First-principles data

| Compound | Symmetry | System | Theory | Result |
|---|---|---|---|---|
| alpha-Al2O3 | R-3c, rhombohedral | Ni_i, charge +3, spin 1/2, about Ci symmetry, nucleus: Al with 6 O at 1.80 to 2.12 Å, 2.85 Å from the atom with the most spin, mean of 2 alike | hybrid DFT (HSE06) | ²⁷Al C_Q 3.06 MHz; η_EFG 0.82; net spin within the atom's Voronoi cell -0.001 electrons |
| wurtzite AlN | P63mc | Zn on Al's site, charge +1, spin 1, about Cs symmetry, nucleus: Al with 4 N at 1.87 to 1.91 Å, 1.91 Å from the atom with the most spin, mean of 3 alike | hybrid DFT (HSE06) | ²⁷Al C_Q 4.77 MHz; η_EFG 0.44; net spin within the atom's Voronoi cell -0.002 electrons; spin-up minus spin-down s occupation in the atom's PAW sphere -0.003 electrons; net p-electron spin within the atom's projector augmented-wave sphere -0.003 electrons; d-orbital spin population in the atom's PAW sphere 0.003 electrons |